Computed values

Q: What does rev-vdW-DF2 give for TaNb5C3S6 (Cm) (remark: doubtful: it includes the strain energy of another functional's geometry)?
A: The formation energy is -1.1 eV per atom.

Task: estimate the B3PW91 result for CdMg2ZnS4 (P3m1) (P3m1 order with 40% unlike pairs) (remark: doubtful: it includes the strain energy of another functional's geometry).
Answer: ΔE relative to the P3m1 ordered structure (20% unlike pairs) -0.587 meV per atom

Task: estimate the GGA-PBEsol result for Pt2NiZn (Pmmm) (AFM stacking of FM (010) layers).
Answer: cell volume per atom 13 Å³ per atom

Task: estimate the PBEsol+DMFT result for W2MoS4Se2 (P-6m2).
Answer: largest lasting magnetic moment of any d shell in the paramagnetic regime 0.000 μB and largest equal-time local magnetic moment of any d shell 1.746 μB

Q: What does LDA give for ordered SrIn0.75Al0.25 (Pmm2) (+1.2% shear deformation between [100] and [001])?
A: The D(E) averaged from about 0.2 eV below to about 0.2 eV above E_F is 0.539 states/eV per atom, the E(ε) − E(0) is 0.134 meV per atom and the stress in shear is 0.101 GPa.

Q: What does r²SCAN give for beta-CeZnPO?
A: The magnetic moment per atom is 0.2 μ_B/atom.

Q: What does r2SCAN+SOC give for Zr4PtIn2Ga (I4mm)?
A: The D(E) averaged from about 0.4 eV below to about 0.4 eV above E_F is 0.658 states/eV per atom.

Task: estimate the r²SCAN result for VMo8 (I4/mmm) (biaxial ε_∥ = +1.6%, (001) plane).
Answer: D(E) averaged from about 0.2 eV below to about 0.2 eV above E_F 0.528 states/eV per atom, E(ε) − E(0) 12.61 meV per atom and average in-plane stress (σ_xx + σ_yy)/2 (tensile > 0) 8.009 GPa